DFT results

When Ra₂AgO₃ [Immm] is calculated with DFT (r2SCAN), the real dielectric function ε_1(633 nm) is 4.7 and the optical dielectric constant (imaginary part, 633 nm) is 0.91.

We ran r2SCAN+U on ZnCrF₅ [P2₁/c] and found that its m(Cr) is 2.38 μ_B.

We ran DFT (r2SCAN) on Zr2FeGe2 [P4/mbm] and found that its worst-axis ρ_0λ is 42.0 ×10⁻¹⁶ Ω m².

When Cu₅Mg₄Te₃O₁₈ [C2/c] is calculated with r2SCAN+U, the average volume of copper atoms by Bader partitioning is 9.4 Å3, the average volume of magnesium atoms by Bader partitioning is 5.0 Å3, the average volume of tellurium atoms by Bader partitioning is 8.5 Å3 and the average volume of oxygen atoms by Bader partitioning is 13.4 Å3.

When MgRu2Al3 [P4/mmm] is calculated with DFT (r2SCAN), the elastic constant C11 is 290 GPa, the elastic constant C12 is 91.8 GPa, the elastic constant C13 is 83.9 GPa, the elastic constant C33 is 142 GPa, the elastic constant C44 is 112 GPa and the elastic constant C66 is 117 GPa.

When CaMoO₃(SeO₃) [P1̄] is calculated with DFT (r2SCAN), the bulk/shear modulus ratio is 1.81, the longitudinal sound velocity is 5.36 km s⁻¹, the v_t is 3.02 km s⁻¹, the Debye-averaged speed of sound is 3.36 km s⁻¹, the Debye characteristic temperature is 423 K and the minimum lattice contribution to the thermal conductivity is 1.1 W/m-K.

When MgMnWO₆ [P4₂nm] is calculated with r2SCAN+U, the average Bader charge of Mg is 1.77 e, the average Bader charge of Mn is 2.07 e, the average Bader charge of W is 3.24 e and the average Bader charge of O is -1.18 e.

When La2Zn3 [Fdd2] is calculated with DFT (r2SCAN), the ΔH_f is -0.3 eV/atom.

We ran DFT (r2SCAN) on BaPdZnSn₂ [I4̄m2] and found that its average volume of barium atoms by Bader partitioning is 27.3 Å3, its average volume of palladium atoms by Bader partitioning is 24.2 Å3, its average volume of zinc atoms by Bader partitioning is 18.6 Å3 and its average volume of tin atoms by Bader partitioning is 28.2 Å3.

We ran r2SCAN+U on Ra₂GdUO₆ [Fm3̄m] and found that its highest spin moment in any atom-centred sphere is 6.84 μ_B.

When filled β-cristobalite-type CsTaN₂ is calculated with r2SCAN shifted to the HSE06 gap, the n(0) is 2.31, the electronic contribution to the dielectric constant is 5.34, the 589 nm refractive index is 2.48, the ν_d is 9.1, the energy at which direct absorption first reaches 1 per micrometre is 3.16 eV and the calculated absorption edge offset above E_g is 0.02 eV.

When Ni₃(SeO₃)₃·H₂O [P1̄] is calculated with r2SCAN+U, the formation energy relative to the convex hull is 0.0 meV/atom and the ρ_calc is 4.31 g/cm3.

We ran DFT (r2SCAN) on La₃TiP₅ [P6₃/mcm] and found that its elastic constant C11 is 136 GPa, its elastic constant C12 is 54.2 GPa, its elastic constant C13 is 51.5 GPa, its elastic constant C33 is 127 GPa and its elastic constant C44 is 52.9 GPa.

We ran DFT (r2SCAN) on Nd₃SbO₇ [Cmcm] and found that its shortest Sb–O bond length is 1.98 Å and its shortest Nd–O bond length is 2.30 Å.

We ran DFT (r2SCAN) on Fe₅Rh₄Pt [P4/mmm] and found that its calculated electronic band gap is 0.0 eV.

When BaCa₂MgTe₄ [Cmcm] is calculated with hybrid DFT (HSE06), the calculated smallest direct gap is 2.37 eV, the calculated E_g^SOC is 1.86 eV and the calculated direct gap E_g,dir with spin-orbit coupling included is 2.25 eV.

We ran r2SCAN+U shifted to the HSE06 gap on AgMn₆(P₃O₁₀)(P₂O₇)₂ [P2₁/m] and found that its n_b(589 nm) is 1.70, its n(589 nm) at 34° from c is 1.71 and its n (λ = 589 nm, E at 16° to a) is 1.71.

We ran r2SCAN+U+rVV10 on V₃SI₃Br₄ [Cm] and found that its electron effective mass m* is 7.10 m₀.

We ran DFT (r2SCAN) on Cs₂CdSnO₄ [I4̄] and found that its magnitude of the O quadrupole coupling constant is 5.71 MHz and its highest pure quadrupole resonance frequency of oxygen is 1.69 MHz.

We ran DFT (r2SCAN) on Zr5AgIn3 [P63/mcm] and found that its width of the hyperbolic frequency range is 0.00 eV and its mean ε2 over 800–2500 nm (interband only, no Drude term) is 33.

When TlSnVF₆ [P1] is calculated with hybrid DFT (HSE06), the calculated smallest direct gap is 3.58 eV and the calculated E_g^SOC is 3.47 eV.

When K₃Bi₃SnO₈ [R3̄m] is calculated with r2SCAN shifted to the HSE06 gap, the calculated absorption edge offset above E_g is 1.08 eV, the energy at which direct absorption first reaches 10 per micrometre is 3.94 eV, the 589 nm absorption coefficient due to k-conserving transitions is 0.00 per μm and the ideal solar cell efficiency for a 0.5 μm thick absorber with direct absorption only is 1.8 %.

When Cu₆MoO₈ [Pm3̄] is calculated with r2SCAN+U shifted to the HSE06 gap, the n(0) is 2.69, the electronic contribution to the dielectric constant is 7.26, the 589 nm refractive index is 3.04, the energy at which direct absorption first reaches 1 per micrometre is 2.77 eV, the calculated absorption edge offset above E_g is 0.25 eV and the energy at which direct absorption first reaches 10 per micrometre is 2.77 eV.

We ran DFT (r2SCAN) on La₆FeIn₂ [I4/mmm] and found that its mean ε2 over 800–2500 nm (interband only, no Drude term) is 37.